DFT results

The reaction SiH3(NiPr2) → SiH3* + NiPr2* (SiH3(NiPr2) = (diisopropylamino)silane) on clean molybdenum (110) surface (cell footprint 1.12 nm²) was studied in r²SCAN+rVV10, where its Bader charge on the reacting Mo atom in the transition state equals 0.44 e, its Bader charge on the reacting Si atom in the transition state equals 1.32 e and its Bader charge on the reacting N atom in the transition state equals -1.12 e.